Computed values

a search for hops corrected in HSE06 (with a learned potential, which alone relaxed some or all structures) run on K₄MgCl₆ (R3̄c) finished: migration barrier for Cl by vacancies along the easiest path, by HSE06 = 0.321 eV